Calculated properties

crystal, system, method, electron work function [eV]
SnTi₅, "(100) slab, roughly 8 angstroms thick", HISS, 4.03